Computed values

[r2SCAN + a Boltzmann size-effect model] LiRh3 (Imm2), (010) top surface, current in that plane and perpendicular to [100], single crystal with fully diffuse surfaces (remark: not checked against measurements; its bulk resistivity comes from a calculation that missed its lab check): electrical resistivity as a 5 nm thin film at 295 K = 16.0 micro-ohm cm, electrical resistivity as a 10 nm thin film at 295 K = 14.1 micro-ohm cm, electrical resistivity as a 20 nm thin film at 295 K = 13.1 micro-ohm cm
[PBEsol + a Boltzmann size-effect model] C14 YOs2 (P63/mmc), (11-20) top surface, current along [0001], single crystal with fully diffuse surfaces (remark: not checked against measurements; its bulk resistivity comes from a calculation that missed its lab check; the phonons aren't converged; the lattice has imaginary phonons at 295 K in one or more functionals; the mean free path is too short for Boltzmann transport to be reliable): electrical resistivity as a 5 nm thin film at 295 K = 51.8 micro-ohm cm, electrical resistivity as a 10 nm thin film at 295 K = 49.7 micro-ohm cm, electrical resistivity as a 20 nm thin film at 295 K = 48.7 micro-ohm cm
[r2SCAN + a Boltzmann size-effect model] MoPt2-type WPt2, (001) single crystal, in-plane transport perpendicular to [100], fully diffuse surface scattering (p = 0) (remark: not checked against measurements; its bulk resistivity comes from a calculation that missed its lab check): electrical resistivity as a 5 nm thin film at 295 K = 30.0 micro-ohm cm, electrical resistivity as a 10 nm thin film at 295 K = 25.2 micro-ohm cm, electrical resistivity as a 20 nm thin film at 295 K = 22.8 micro-ohm cm